Task: estimate the HSE12s result for Ga<sub>6</sub>PNAs<sub>3</sub>Sb (Pm).
Answer: computed band gap 0.00 eV

Q: What does PBEsol give for an Y dopant on a Ca site in Ca-La-Au-Cu compound CaLaAuCu (F-43m) (1 in every 8 substituted)?
A: The density of states within about 0.4 eV of the Fermi level is 0.676 states/eV per atom.

Q: What does r²SCAN give for Al<sub>2</sub>In<sub>3</sub>NAs<sub>3</sub>Sb (Cm)?
A: The density is 5.255 g/cm³, the mean distance to the nearest neighbour is 2.336 Å, the lattice constant a is 21.16 Å, the lattice constant b is 4.129 Å, the lattice constant c is 5.688 Å and the β of the conventional cell is 105.2 °.

Q: What does MACE-MPA-0 (machine-learned potential) give for Ca<sub>2</sub>GaSi (calcium gallium silicide) (Amm2)?
A: The volume is 25.1 Å³/atom.